{"compound": "clean Mo(110) vs. amorphous SiO2 with 4.1 OH/nm²", "system": "initial uptake of MoOCl4 after the inhibitor pyridine (100 Pa; a full layer wherever it stays), precursor partial pressure 10 Pa", "method": "transition-state theory on optB88-vdW//r2SCAN+rVV10 (no better than guessing on published processes)", "remark": "r2SCAN+rVV10 missed its lab check on sticking probabilities; first steps on ideal surfaces, not a film's selectivity; one patch of a glass that a learned potential made; the slab has a lower form; this approach missed its lab check on selectivity; uptake on Mo(110) may be too high", "decadic logarithm of the uptake rate ratio r(Mo(110))/r(SiO2) at 250 °C": 1.1, "decadic logarithm of the uptake rate ratio r(Mo(110))/r(SiO2) at 400 °C": 1.9}